First-principles data

NbP2Ta in No. 44, (001) biaxial strain, ε_∥ = +2%, ε_⊥ = 0
functional: DFT (PBE)
average nearest-neighbor distance ⟨d_NN⟩: 2.565 angstrom
shortest Ta nearest-neighbour distance: 2.565 angstrom
maximum first-shell Ta–neighbour separation r_max: 2.585 angstrom

EuN2Sn in No. 156
functional: DFT (r2SCAN)
magnetic moment: 1.65 μB/atom

F2LuSe2Y in No. 166, (0001) plane strained biaxially by +1.6%
functional: DFT (PBE)
effective mass of electrons: 0.54 m₀

MoTe2, sheet, -0.8% uniaxial strain in its plane, at right angles to a shortest lattice vector
functional: HSE06@PBE
EA: 3.30 eV

MgO2Zn in No. 31
functional: WC
cell volume per atom: 11.8 Å³/atom

CuLi2Sb in No. 225, using the NaLi2Sb cell parameters
functional: HSEsol
maximum local spin moment: 0.000 Bohr magnetons

HfO7Sr3Ti in No. 107, (110) biaxial strain, ε_∥ = +2%, ε_⊥ = 0
functional: DFT (r2SCAN)
harmonic average of the effective mass of holes over crystal directions: 1.491 m₀
E(ε) − E(0): 11.03 meV/atom
mean in-plane normal stress in the tension-positive convention: 6.373 GPa

MoS8V2W in No. 187, (0001) biaxial strain, ε_∥ = -3%, ε_⊥ = 0
functional: PBE+D3(BJ)
average nearest-neighbor distance ⟨d_NN⟩: 2.348 angstrom
shortest W nearest-neighbour distance: 2.386 angstrom
maximum first-shell W–neighbour separation r_max: 2.386 angstrom

CGe2SnZr2 in No. 119, (001) plane strained biaxially by -1.5%
functional: LAK
computed energy band gap: 0.00 eV

Zr2SeTe3 in P3m1
functional: DFT-LDA
remark: doubtful
density of states within about 0.2 eV of the Fermi energy: 0.338 states/eV per atom

Hf2ZrNbO8 in Pmm2
functional: DFT (PBE)
cell volume per atom: 11.2 Å³/atom

luzonite-type Ga3InP4
functional: DFT (PBEsol)
lattice parameter a: 5.548 angstrom
calculated density: 4.355 g cm⁻³
average nearest-neighbor distance ⟨d_NN⟩: 2.388 angstrom